First-principles data

Compound & Case & Theory & Remark & Result \\
\hline
oxidation of the Ga–As bond in the GaAs cluster model Ga(OH)$_{2}$(H$_{2}$O)-AsH$_{2}$ by H$_{2}$O$_{2}$ in aqueous solution & 3 additional explicit water molecules, 1 M etchant, stepwise oxidation & PBE0-D3(BJ)/SMD//B3LYP-D4 & this method missed its lab check; the change with temperature is unreliable; B3LYP-D4 and ωB97M-V disagree, so the saddle may be misplaced; the metal has fewer neighbors than in many solids, so may react far more easily than its film; the metal may hold too few waters; ωB97M-V's barriers on metals are below measured ones & lg(k/s⁻¹) per bond from Eyring theory at 80 °C and c(etchant) = 1 mol/L -2.3 \\
gas-phase oxidative addition Mo(EtCp)2 + Si2H6 → Mo(EtCp)2(SiH3)2 & - & transition-state theory with Eckart tunneling on PBE0-D3(BJ)//ωB97X-D3(BJ) & the same calculation in ωB97M-V missed its lab check on rates; needs a change of spin, so may be far slower; may be far slower at low pressure; a path in another spin may be far faster & decadic logarithm of the infinite-pressure rate coefficient in cm³ s⁻¹ molecule⁻¹ for the triplet route at 100 °C -20.2; decadic logarithm of the infinite-pressure rate coefficient in cm³ s⁻¹ molecule⁻¹ for the triplet route at 200 °C -19.1; decadic logarithm of the infinite-pressure rate coefficient in cm³ s⁻¹ molecule⁻¹ for the triplet route at 300 °C -18.4; decadic logarithm of the infinite-pressure rate coefficient in cm³ s⁻¹ molecule⁻¹ for the triplet route at 400 °C -17.8 \\
tetragonal P42/nmc Hf$_{0.5}$Zr$_{0.5}$O$_{2}$ with Al and Ta substituting 6.25% and 6.25% of the cations, respectively & coherent with the (001) plane of the polar phase at +2% biaxial strain, in its own most stable orientation, one SQS supercell (Hf$_{14}$Zr$_{14}$Al$_{2}$Ta$_{2}$O$_{64}$) & LDA & the same calculation in r2SCAN+rVV10 missed its lab check; the tetragonal cell is distorted, and is tetragonal only on average & E − E(monoclinic film) 83.7 meV per formula unit \\
rhombohedral perovskite lanthanum aluminate & $\mathrm{Bi_{La}}$ defect & DD-RSH-CAM & - & r$_{min}$(Bi–O), charge state q = 0 2.38 Å; magnitude of the Bi displacement from its lattice site for defect charge 0 0.09 Å; r$_{min}$(Bi–O), charge state q = -1 2.47 Å; magnitude of the Bi displacement from its lattice site for defect charge -1 0.01 Å; r$_{min}$(Bi–O), charge state q = -2 2.46 Å; magnitude of the Bi displacement from its lattice site for defect charge -2 0.12 Å \\